{"formula": "Li₃Bi (lithium bismuthide)", "sg": "P6₃/mmc, No. 194", "xc": "LDA", "calculated direct gap E_g,dir [eV]": 1.104}